| crystal | symmetry | system | method | remark | result |
|---|---|---|---|---|---|
| α-quartz SiO2 | P3221 | F–Zr complex (F(O)–Zr(Si)), defect charge of +1 | r²SCAN | such values missed their lab check | initial-state O 1s binding-energy shift from the perfect crystal (one atom 3.4 Å from the defect's centre) 0.64 eV; initial-state O 1s binding-energy shift from the perfect crystal (one atom 3.7 Å from the defect's centre, the lower in value of 2 sorts there) 0.64 eV; initial-state O 1s binding-energy shift from the perfect crystal (one atom 3.7 Å from the defect's centre, the higher in value of 2 sorts there) 2.23 eV; initial-state O 1s binding-energy shift from the perfect crystal (one atom 3.8 Å from the defect's centre) 1.31 eV; initial-state O 1s binding-energy shift from the perfect crystal (one atom 3.9 Å from the defect's centre) 2.06 eV; initial-state O 1s binding-energy shift from the perfect crystal (one atom 4.2 Å from the defect's centre, the lower in value of 2 sorts there) 0.46 eV |
| wurtzite ZnO | P63mc | In on Zn's site next to a vacancy of O, charge +1 | r²SCAN | such values missed their lab check | initial-state O 1s binding-energy shift from the perfect crystal (mean over 3 atoms 2.6 Å from the defect's centre) 0.57 eV; initial-state O 1s binding-energy shift from the perfect crystal (one atom 3.0 Å from the defect's centre) 0.59 eV; initial-state O 1s binding-energy shift from the perfect crystal (mean over 3 atoms 3.3 Å from the defect's centre) 0.50 eV; initial-state O 1s binding-energy shift from the perfect crystal (mean over 2 atoms 3.7 Å from the defect's centre) 0.54 eV; initial-state O 1s binding-energy shift from the perfect crystal (mean over 2 atoms 3.8 Å from the defect's centre) 0.51 eV |
| monoclinic ZrO2 | - | C–vacancy complex (C(O)–V(O)), defect charge -2, O site with CN = 4, host d(O–Zr) = 2.15–2.27 Å | r²SCAN | such values missed their lab check | initial-state O 1s binding-energy shift from the perfect crystal (one atom 3.3 Å from the defect's centre) -0.43 eV; initial-state O 1s binding-energy shift from the perfect crystal (one atom 3.9 Å from the defect's centre) -0.24 eV; initial-state O 1s binding-energy shift from the perfect crystal (one atom 4.0 Å from the defect's centre) -0.38 eV; initial-state O 1s binding-energy shift from the perfect crystal (one atom 5.4 Å from the defect's centre) -0.51 eV |
| ordered Hf0.5Zr0.5O2 | Pc | O monovacancy, polar o-phase, (001) planes stacked Hf/Zr/Hf/Zr, q = +2, O site with 2 × d(Hf–O) of 2.04–2.14 Å and 1 × d(Zr–O) of 2.17 Å | r²SCAN | such values missed their lab check | initial-state O 1s binding-energy shift from the perfect crystal (one atom 2.2 Å from the defect's centre) 0.64 eV; initial-state O 1s binding-energy shift from the perfect crystal (one atom 2.4 Å from the defect's centre) 0.67 eV; initial-state O 1s binding-energy shift from the perfect crystal (one atom 2.5 Å from the defect's centre) 0.56 eV; initial-state O 1s binding-energy shift from the perfect crystal (one atom 2.6 Å from the defect's centre, the lower in value of 2 sorts there) 0.36 eV; initial-state O 1s binding-energy shift from the perfect crystal (one atom 2.6 Å from the defect's centre, the higher in value of 2 sorts there) 0.43 eV; initial-state O 1s binding-energy shift from the perfect crystal (one atom 2.8 Å from the defect's centre, the lower in value of 2 sorts there) 0.26 eV |
| monoclinic HfO2 | - | In–H complex (In(Hf)–H(i)), defect charge of 0 | r²SCAN | such values missed their lab check | initial-state O 1s binding-energy shift from the perfect crystal (one atom 1.1 Å from the defect's centre) 1.55 eV; initial-state O 1s binding-energy shift from the perfect crystal (one atom 2.1 Å from the defect's centre) -0.26 eV; initial-state O 1s binding-energy shift from the perfect crystal (mean over 2 atoms 2.2 Å from the defect's centre) -0.22 eV; initial-state O 1s binding-energy shift from the perfect crystal (one atom 2.7 Å from the defect's centre) -0.14 eV; initial-state O 1s binding-energy shift from the perfect crystal (mean over 2 atoms 3.1 Å from the defect's centre) 0.04 eV; initial-state O 1s binding-energy shift from the perfect crystal (one atom 3.2 Å from the defect's centre) -0.07 eV |
| ZnGaInO4 | P2/m | Ga–vacancy complex (Ga(Zn)–V(In)), row-type Ga/Zn order, net charge -2, at the In position surrounded by 6 O between 2.15 and 2.21 Å away | r²SCAN | such values missed their lab check | initial-state O 1s binding-energy shift from the perfect crystal (one atom 4.0 Å from the defect's centre, the higher in value of 2 sorts there) -0.13 eV |
| cubic In2O3 | - | S-for-O substitution, defect charge of +2 | r²SCAN | such values missed their lab check | initial-state O 1s binding-energy shift from the perfect crystal (one atom 1.7 Å from the defect's centre) 2.49 eV; initial-state O 1s binding-energy shift from the perfect crystal (mean over 2 atoms 3.0 Å from the defect's centre, the lower in value of 2 sorts there) 0.60 eV; initial-state O 1s binding-energy shift from the perfect crystal (one atom 3.0 Å from the defect's centre, the higher in value of 2 sorts there) 0.74 eV; initial-state O 1s binding-energy shift from the perfect crystal (one atom 3.3 Å from the defect's centre, the lower in value of 2 sorts there) 1.00 eV; initial-state O 1s binding-energy shift from the perfect crystal (one atom 3.3 Å from the defect's centre, the higher in value of 2 sorts there) 1.09 eV; initial-state O 1s binding-energy shift from the perfect crystal (mean over 2 atoms 3.4 Å from the defect's centre) 0.78 eV |
| α-Al2O3 | R-3c | Ga on Al's site next to interstitial O, charge 0 | r²SCAN | such values missed their lab check | initial-state O 1s binding-energy shift from the perfect crystal (one atom 3.6 Å from the defect's centre) -0.11 eV; initial-state O 1s binding-energy shift from the perfect crystal (one atom 4.6 Å from the defect's centre) 0.15 eV |
| β-Ga2O3 | - | C–Cl complex (C(O)–Cl(O)), defect charge +1, O site with CN = 3, host d(O–Ga) = 1.84–1.94 Å | r²SCAN | such values missed their lab check | initial-state O 1s binding-energy shift from the perfect crystal (one atom 2.3 Å from the defect's centre) 0.22 eV; initial-state O 1s binding-energy shift from the perfect crystal (one atom 2.8 Å from the defect's centre) 0.67 eV; initial-state O 1s binding-energy shift from the perfect crystal (one atom 2.9 Å from the defect's centre) 0.39 eV; initial-state O 1s binding-energy shift from the perfect crystal (one atom 3.0 Å from the defect's centre) 2.48 eV; initial-state O 1s binding-energy shift from the perfect crystal (one atom 3.2 Å from the defect's centre) 0.32 eV; initial-state O 1s binding-energy shift from the perfect crystal (one atom 3.6 Å from the defect's centre) 0.55 eV |
| rhombohedral LaAlO3 | R-3c | Ge on Al's site, charge +1 | r²SCAN | such values missed their lab check | initial-state O 1s binding-energy shift from the perfect crystal (mean over 6 atoms 1.9 Å from the defect's centre) 0.64 eV |